Calculated properties

gaseous AsHMe, name: hydrido(methyl)arsenic by r2SCAN-D4//ωB97X-D3(BJ) (remark: not checked against measurements) → vertical ionization energy 8.77 eV, vertical electron affinity 0.76 eV, adiabatic electron affinity 0.83 eV, anion vertical detachment energy 0.83 eV
gaseous AlCl2(SMe), name: dichloro(methanethiolato)aluminium by CCSD(T)//ωB97X-D3(BJ) (remark: not checked against measurements) → vertical ionization energy 9.84 eV, adiabatic ionization energy 9.39 eV, adiabatic electron affinity 1.06 eV, anion vertical detachment energy 2.23 eV